First-principles data

Si: the Si(001) surface with 1 Al and 3 H added, structure 6728a0 | PBEsol | E_rel (start = 0) -0.20 eV